compound, space group, case, functional, remark, result
Mn2PdZn, P4/mmm, +1.2% biaxial strain in the (001) plane, PBE, not the ground state, density of states within about 0.2 eV of the Fermi energy 0.617 states/eV per atom; average v_F 4.522 10⁵ m/s; spin polarization ratio near the Fermi energy -39.25 %; highest spin moment of any atom 3.662 Bohr magnetons; strain energy E_s 0.862 meV per atom; mean in-plane stress σ_∥ (positive = tensile) 0.993 GPa
HfNbSi2, Pmmn, -, PBEsol, -, density of states within about 0.2 eV of the Fermi energy 0.420 states/eV per atom
A15 V3Si, Pm-3n, -, PBEsol, -, density of states within about 0.2 eV of the Fermi energy 1.491 states/eV per atom
ZnZr, Pm-3m, -, PBEsol, -, density of states within about 0.2 eV of the Fermi energy 0.280 states/eV per atom; average v_F 3.325 10⁵ m/s; Voigt–Reuss–Hill shear modulus 49.72 GPa; E_Hill 130.8 GPa; C11 152.9 GPa; C12 100.8 GPa